r2SCAN+U+rVV10 run on tetragonal Rb₂NiAuBr₆ (I4/mmm) finished: calculated band gap = 0.45 eV
DFT-r2SCAN run on tetragonal Sc₅Mg₄Rh (P4/mmm) finished: electrons per atom (filled shells, Sc 3d) = 2.0, band centre from the Fermi level (filled shells, Sc 3d) = -1.20 eV, electrons per atom (filled shells, Rh 4d) = 8.5, band centre from the Fermi level (filled shells, Rh 4d) = -2.84 eV
r2SCAN+rVV10 run on tetragonal Ba₈AgAs₅ (I4̄) finished: electron mass (in the ab plane) = 9.7 m_e, electron mass (along c) = 0.51 m_e
DFT-r2SCAN run on tetragonal YScPd₂ (P4/mmm) finished: field gradient Vzz (Pd) = -3.56 ×10²¹ V/m², field gradient's asymmetry (Pd) = 0.95, quadrupole coupling size (Pd) = 56.9 MHz, highest NQR line (Pd) = 15.2 MHz
r2SCAN+rVV10 run on tetragonal K₂ThI₂Br₄ (I4/mmm) finished: calculated least direct gap with spin-orbit coupling = 3.79 eV
r2SCAN+rVV10 run on triclinic C₂₄H₁₆Cl₄Cu₂FeN₈ (P1̄) finished: elastic constant (C45) = -0.7 GPa, elastic constant (C46) = 3.9 GPa, elastic constant (C56) = -0.1 GPa
DFT-r2SCAN run on tetragonal La₂AgAu₃Zn₄ (P4̄m2) finished: shear modulus = 12.7 GPa, Young's modulus = 36.4 GPa, Poisson ratio = 0.43, density = 9.93 g/cm³, hydrostatic bulk modulus = 89.8 GPa, universal anisotropy index = 3.2
DFT-r2SCAN run on Hf5S8 (C2/m) finished: unscreened plasma energy of free electrons = 2.82 eV, least unscreened plasma energy over polarisations = 1.31 eV, lowest plasmon = 20.40 eV, sunlight absorbed by an opaque piece = 64 %, daylight through a 10 nm film = 74 %, width of hyperbolic range = 0.00 eV
DFT-r2SCAN run on monoclinic CaAg₂TiF₈ (P2/m) finished: mean Bader basin volume (Ag) = 20.3 Å³, mean Bader basin volume (Ca) = 12.6 Å³, mean Bader basin volume (Ti) = 6.5 Å³, mean Bader basin volume (F) = 14.9 Å³
r2SCAN+rVV10 shifted to the HSE06 gap run on tetragonal Al₂SbP (P4̄m2) finished: calculated onset above band gap = 0.80 eV, onset of direct absorption at 10 per μm = 3.26 eV, direct absorption at 589 nm = 1.1 per μm, efficiency of an ideal solar cell 0.5 μm thick by direct absorption = 15.9 %
r2SCAN+rVV10 run on trigonal CsInThCl₆ (P3̄1c) finished: calculated least direct gap with spin-orbit coupling = 3.83 eV
r2SCAN+U run on monoclinic Sr₆Co₄O₁₃ (C2/m) finished: electrons per atom (filled shells, Co 3d) = 6.8, band centre from the valence band top (filled shells, Co 3d) = -4.58 eV, electrons per atom (filled shells, O 2p) = 5.2, band centre from the valence band top (filled shells, O 2p) = -2.15 eV
DFT-r2SCAN run on tetragonal BaAgIn₂Sn (I4mm) finished: volume = 28.5 Å³/atom
r2SCAN shifted to the HSE06 gap run on Ca3EuCl4F4 (P4mm) finished: refractive index at 589 nm (across c) = 1.73, refractive index at 589 nm (along c) = 1.69
r2SCAN+rVV10 run on monoclinic KPbBiSe₃ (P2₁/m) finished: nearest neighbours (Pb–Se) = 2.93 Å, nearest neighbours (Bi–Se) = 2.95 Å, nearest neighbours (K–Se) = 3.23 Å
DFT-HSE06 run on trigonal Ba₃Lu₂MoO₉ (P3̄m1) finished: calculated band gap = 3.09 eV
DFT-r2SCAN run on Mn3C2 (Pnma) finished: states at the Fermi level = 0.46 per eV per atom
DFT-r2SCAN run on monoclinic Rh₂Pd₄Pt₅ (C2/m) finished: log moment slope with log volume = 2.95, hydrostatic bulk modulus = 224 GPa
DFT-r2SCAN run on hexagonal BaMg₆Sn₄ (P6̄m2) finished: formation energy = -0.30 eV/atom
r2SCAN+rVV10 shifted to the HSE06 gap run on monoclinic C₁₉H₁₇ClO (P2₁) finished: refractive index at 589 nm (along b) = 1.83, refractive index at 589 nm (at 10° from a) = 1.85, refractive index at 589 nm (nearly perpendicular to the ab plane) = 1.96
r2SCAN shifted to the HSE06 gap run on monoclinic LiMnAlH₆ (P2₁/c) finished: refractive index at 589 nm (along c) = 2.00, refractive index at 589 nm (along a) = 2.37, refractive index at 589 nm (along b) = 2.42
DFT-r2SCAN run on La2Pt3Cu (Fmmm) finished: field gradient Vzz (Cu) = 7.49 ×10²¹ V/m², field gradient's asymmetry (Cu) = 0.07, quadrupole coupling size (Cu) = 39.8 MHz, highest NQR line (Cu) = 19.9 MHz
DFT-r2SCAN run on Cu2HgMnS4 (I-42m) finished: sizes of spin moments (with spin-orbit coupling, Cu) = 0.25 μB, sizes of spin moments (with spin-orbit coupling, Mn) = 3.60 μB, net spin moment (with spin-orbit coupling) = 3.00 μB per formula unit
DFT-r2SCAN run on hexagonal ScNi₆Ge₆ (P6/mmm) finished: permittivity at 633 nm (ε1) = 6.0, permittivity at 633 nm (ε2) = 20